First-principles data

| Compound | System | Method | Remark | Result |
|---|---|---|---|---|
| Si(100)-(2×1) surface with every surface dimer terminated by one Cl per atom | etch step (*Si)2(*SiCl)Si• + Br2(g) → (*Si)2(*SiCl)SiBr + Br(g) (the dangling bond taking Br from Br2), A = 1.18 nm² per surface cell | r2SCAN+rVV10 | not checked against measurements | desorption energy of the volatile product 0.35 eV |
| a-SiO₂ (4.1 OH/nm²) | etch step (*O)SiF3 + CF4(g) → *OCF3 + SiF4(g) (CF4 breaking the last Si-O back bond; once the site has reacted with 2 HF), at the silicon atom originally bound to fluorine at 1.56, 1.57 and 1.57 Å and to oxygen at 1.60 Å, with the 1.60 Å bond being cleaved, 1.45 nm² slab model | rev-vdW-DF2//r2SCAN+rVV10 | not checked against measurements; a better way to the gas may need less; one patch of a glass that a learned potential made; one site of one small amorphous model; the surface is metastable, as it has a lower form | desorption energy E_des of the volatile product 0.20 eV |
| (2×1) phase of Cl-covered Si(001) | reaction SiH4(g) + Cl* → SiH3* + HCl(g) (exchange with a surface group; the two bonds swap partners) at a surface Ge atom next to Si, lateral cell area of 2.36 nm² | r2SCAN+rVV10 | not checked against measurements; includes a rearrangement after desorption; other bonds change too | desorption energy of the gas-phase product -0.10 eV |
| hydroxylated m-HfO₂(1̄11) (2.3 terminal OH nm⁻², 2.3 bridging OH nm⁻²) | reaction O-H* + Hf(NEt2)4 → O-Hf(NEt2)3* + HNEt2 (first ligand exchange), lateral cell area of 1.31 nm² | rev-vdW-DF2//r2SCAN+rVV10 | not checked against measurements; includes a rearrangement after desorption | desorption energy of the gas-phase product -0.25 eV |